Computed values

Crystal & Symmetry & Case & Method & Remark & Result \\
\hline
BiGaSe3 & P21/m & - & SOGGA & doubtful: it includes the strain energy of another functional's geometry & formation energy -0.4 eV/atom \\
Co2PtNi3 & Amm2 & (010) surface plane, 3.9 Å film & HSE06 hybrid DFT & doubtful: the run may have ended in a false, metastable or unconverged electronic or spin state & density of states within about 0.2 eV of the Fermi level 0.222 states/eV per atom; spin polarisation near the Fermi level 16.43 %; largest spin moment on one atom 2.316 μB \\